1. AlSiCN (space group Pmn21): DD-r2SCANH excess of the smallest direct bandgap over the fundamental bandgap at the DD-r2SCANH level 0.04 eV
2. Y9Co8Al7 (space group Pm): r²SCAN E$_{f}$ -0.31 eV atom⁻¹
3. Be$_{2}$SnSiAs$_{4}$ (space group Pc): r²SCAN E$_{f}$ -0.25 eV atom⁻¹
4. KCu$_{2}$H$_{3}$P$_{2}$O$_{8}$F$_{2}$ (space group C2/m): r²SCAN largest atomic magnetic moment 0.73 μ_B, magnetisation μ$_{0M}$ 0.00 T, energy advantage of parallel spin alignment over the best alternative arrangement -1 meV per magnetic atom
5. TiTaN3 (space group R-3): r²SCAN E$_{f}$ -1.33 eV atom⁻¹
6. B$_{3}$ON$_{2}$F (space group P2$_{1}$2$_{1}$2$_{1}$): r2SCAN+rVV10 E$_{f}$ -1.98 eV atom⁻¹
7. Ti$_{3}$W$_{2}$Si$_{3}$O (space group P6$_{3}$/mcm): r²SCAN E$_{f}$ -1.08 eV atom⁻¹
8. Y$_{4}$SbTe$_{4}$ (space group I4/m): PBEsol K$_{0}$ 47 GPa
9. lutetium oxysulphide (space group P6$_{3}$/mmc): r²SCAN K$_{0}$ 138 GPa
10. Cs$_{2}$Rb$_{2}$Ge$_{4}$Nb$_{2}$O$_{15}$ (space group C2): r²SCAN mass per unit volume 4.41 g/cc, formation energy ΔE$_{cp}$ relative to the most competing phases 43 meV per atom, cohesive energy 5.15 eV atom⁻¹
11. Y$_{9}$In$_{3}$N$_{2}$ (space group P$\bar{3}$m1): r2SCAN+rVV10 K$_{0}$ 73 GPa
12. Zr$_{2}$CN (space group R$\bar{3}$m): r²SCAN cell volume per atom 12.6 A^3/atom